DFT results

formula; system; functional; remark; ΔE_B(In 3d) with respect to the pristine-film In average [eV]
amorphous InGaZnO4 (a-InGaZnO4); "In atom (with a share of the trapped electrons; neighbours O at 2.06, 2.22, 2.23, 2.29 and 2.53 Å; nearest metal In at 2.82 Å; 2.01 Å from the defect) at an O vacancy (charge 0; the missing O was bonded to 3 In and 1 Ga; nearest metals In at 1.9 Å, In at 2.0 Å, In at 2.5 Å, Ga at 2.5 Å and Ga at 2.9 Å)"; LAK ΔSCF on r2SCAN geometries; "not checked against measurements; a learned potential made the glass"; -0.13